Simulation summary

formula & space group & case & functional & remark & substitution energy [eV] \\
\hline
La$_{8}$PtPd$_{5}$ & I$\bar{4}$, #82 & Li on the Pd site (site 1 of 2), 1 in 10 & PET-OMat-S (machine-learned potential) & - & 2.20 \\
LiBi & P4/mmm, #123 & Sb on the Bi site, 1 in 16 & SCAN & doubtful: it includes the strain energy of another functional's geometry & 0.02 \\
V$_{2}$Al$_{3}$ & P4/m, #83 & Ge on the Al site (next to 6 Al and 6 V), 1 in 18 & mBEEF & doubtful: it includes the strain energy of another functional's geometry & 0.25 \\
NiAs-type SnCu & - & Ag on the Cu site, 1 in 16 & DFT (PBEsol) & - & 0.26 \\
BaCaIr2N2 & P-4m2 & Na substituting for Ca, 1 in 4 & r2SCAN+D3(BJ)-ATM+SOC & doubtful: it includes the strain energy of another functional's geometry & 2.44 \\
TiPtAl5 & P4/mmm & Si substituting for Al (12-fold site), 1 in 20 & DFT (PBEsol) & - & 0.40 \\
Ba$_{2}$MgGa$_{7}$ & P$\bar{4}$m2, #115 & Sn on the Mg site, 1 in 4 & r2SCAN+D3(BJ) & - & -0.11 \\
ZrSnS3Se & P1 & W substituting for Sn (5-fold site), 1 in 4 & r2SCAN meta-GGA & doubtful: it includes the strain energy of another functional's geometry & -0.03 \\